DFT results

When the neutral tin vacancy in trigonal Pt$_{2}$SnSe$_{6}$ (space group #164) (36 atoms per supercell) is calculated with DFT (PBE), the density of states N(E) averaged over approximately E$_{F}$ ± 0.4 eV is 0.349 states/eV per atom.
We ran DFT (PBEsol) on monoclinic ordered Ge$_{1.5}$SnSi$_{0.5}$N$_{4}$ (space group #6) and found that its E$_{mix}$ (ref. Ge$_{3}$Si$_{3}$N$_{8}$ and Ge$_{3}$Sn$_{3}$N$_{8}$, both Pm) is 12.97 meV per atom.